Simulation summary

- rhombohedral ordered In0.4Al0.6N in R-3m, No. 166: DFT (PBEsol) lowest ω_opt(Γ) (< 0 if imaginary) 89.31 cm⁻¹, Tr(κ_L)/3 at 300 K 11.29 W/mK, lattice thermal conductivity perpendicular to the c axis at 300 K 12.56 W/mK, κ_L along the c axis at 300 K 8.741 W/mK, mean κ_lat of the monoisotopic crystal at T = 300 K 11.30 W/mK